compound  symmetry  functional  result
HfTi2N2  Immm, No. 71  HSE06  theoretical band gap 0.00 eV
Ti6Fe3CoZn2  I4mm, No. 107  PBEsol  volume 13.2 Å³ per atom